Calculated properties

r2SCAN+rVV10 gives Cs3CeAc3S8 (R-3m, No. 166) a volume per atom of 35.8 A^3/atom.

DFT-r2SCAN gives Li4PbSnO6 (C2, No. 5) a distance to the convex hull of 10 meV per atom, an energy of cohesion of 4.26 eV atom⁻¹, a mass per unit volume of 5.98 g/cm³ and a ΔEf with SOC of -1.791 eV atom⁻¹.